## ordered Sr4CdInSn0.5Si1.5 in Fmm2
r²SCAN results
energy of mixing from Sr4CdInSi2 and Sr4CdInSn2 in the Pmm2 structure: 6.184 meV/atom